First-principles data

Compound	Symmetry	System	Functional	Remark	Surface formation energy [J/m^2]
tetragonal Cu₅Pt₄	I4/mmm	(100) surface plane, 11.8 Å thick film	HSE06	doubtful: it includes the strain energy of another functional's geometry	1.78
cubic AuSb	Fm-3m	(110) surface plane, 8.0 Å thick film	HSE06	doubtful: it includes the strain energy of another functional's geometry	0.54
orthorhombic Ni₅Sn	Cmmm	(100) surface plane, 5.5 Å thick film	PBEsol	-	2.13
HfPt3Pd4	Immm	(010) surface, 6.0 Å film	r2SCAN	-	2.08
tetragonal Se₂Zr₃	I4/mmm	(100) surface plane, 5.5 Å thick film	r2SCAN+SOC	doubtful: it includes the strain energy of another functional's geometry	1.58
tetragonal CaGaGeRh₂	I4mm	(100) surface plane, 6.2 Å thick film	HSE06	doubtful: it includes the strain energy of another functional's geometry	1.55
tetragonal AgCa₃Pd₂	P4/mmm	(110) surface plane, 5.0 Å thick film	LDA	doubtful: it includes the strain energy of another functional's geometry	0.75
rhombohedral Mo₆Nb	R-3	(10-10) surface plane, 6.8 Å thick film	r2SCAN+SOC	doubtful: it includes the strain energy of another functional's geometry	3.21
monoclinic Cu₂MgSe₃SiTe	Cm	(010) surface plane, 4.1 Å thick film	PET-OMat-S (machine-learned potential)	-	0.36
Cs2Cd2SPo2	C2/m	(010) surface, 4.7 Å film	HISS	doubtful: it includes the strain energy of another functional's geometry	0.25
tetragonal CaNiRuSi₂	I-4m2	(100) surface plane, 7.9 Å thick film	PBEsol	-	1.88
tetragonal RuTa₅W₄	P4/mmm	(110) surface plane, 6.8 Å thick film	PBEsol	-	3.22
ZrTiSn	P-62m	(10-10) surface, 19.3 Å film	r2SCAN+SOC	doubtful: it includes the strain energy of another functional's geometry	2.01
rhombohedral N₄Sc₃Zr₂	R-3m	(10-11) surface plane, 11.0 Å thick film	SevenNet-l3i5 (machine-learned potential)	-	1.78
hexagonal Se₄V₃	P6₃/m	(0001) surface plane, 8.3 Å thick film	r2SCAN	-	0.25
hexagonal CuInSc	P-62m	(10-10) surface plane, 12.7 Å thick film	HSE06	doubtful: it includes the strain energy of another functional's geometry	1.50
tetragonal AuCo₂Zr₂	P4/mbm	(100) surface plane, 6.9 Å thick film	r2SCAN	-	2.03
Fr2WBr6	Fm-3m	(111) surface, 18.5 Å film	PET-MAD-S 1.6 (machine-learned potential)	-	0.13
MgGa	Cmcm	(001) surface, 10.3 Å film	PET-MAD-S 1.6 (machine-learned potential)	-	0.98
trigonal CNb₂	P-3m1	(11-20) surface plane, 6.2 Å thick film	r2SCAN	-	3.24
La2Ir2Ni	Immm	(100) surface, 8.5 Å film	r2SCAN	-	1.30
AuPd2InSn2	P-3m1	(10-10) surface, 15.9 Å film	r2SCAN	doubtful: the cells may differ in a second way, such as a distortion that only some of them made, so their differences needn't come from the stated change	0.34
tetragonal GaNb₆Pt	I4/mmm	(100) surface plane, 4.8 Å thick film	HSE12s	doubtful: it includes the strain energy of another functional's geometry	2.15
trigonal Pu₂Rh₉Ta	P-3m1	(0001) surface plane, 20.4 Å thick film	HSE06	doubtful: it includes the strain energy of another functional's geometry	1.36
tetragonal La₄PdRh	P4/mcc	(101) surface plane, 9.5 Å thick film	HSE06	doubtful: it includes the strain energy of another functional's geometry	0.69
tetragonal FeO₆ReSr₂	I4/m	(100) surface plane, 11.0 Å thick film	PBEsol	doubtful	1.13
cubic GeLiPdSc	F-43m	(110) surface plane, 8.8 Å thick film	HSEsol	doubtful: it includes the strain energy of another functional's geometry	1.28
Hf6CuTe2	P-62m	(10-10) surface, 19.5 Å film	r2SCAN	-	1.36
tetragonal AsLa₂Se	P4/mmm	(110) surface plane, 6.1 Å thick film	HISS	doubtful: it includes the strain energy of another functional's geometry	0.62
rhombohedral Ag₂AlCuSc₄	R-3m	(11-20) surface plane, 7.1 Å thick film	PBEsol	-	1.36
AgIn2Te3I	Cm	(010) surface, 11.1 Å film	MS-PBEl	doubtful: it includes the strain energy of another functional's geometry	0.24
orthorhombic Rh₂Ti	Pnma	(010) surface plane, 8.2 Å thick film	HSE06	doubtful: it includes the strain energy of another functional's geometry	2.39